First-principles data

Formula, Symmetry, Functional, Enthalpy of formation [eV per atom]
ordered FeNi6In0.5Ga0.5, I4/mmm, PET-OMat-S (machine-learned potential), -0.12